Calculated properties

KCrS2 (space group P-3m1) / LDA (remark: doubtful: it includes the strain energy of another functional's geometry) / E$_{f}$ -0.93 eV/atom
orthorhombic ZnLiLa$_{2}$Cd$_{8}$ (space group Pmm2) / vdW-DF2 (remark: doubtful: it includes the strain energy of another functional's geometry) / E$_{f}$ -0.22 eV/atom
orthorhombic Ag$_{2}$BaTe$_{2}$ (space group Pnma) / PET-MAD-S 1.6 (machine-learned potential) / E$_{f}$ -0.95 eV/atom
ZrAuCu (space group I4mm) / LDA (remark: doubtful: it includes the strain energy of another functional's geometry) / E$_{f}$ -0.41 eV/atom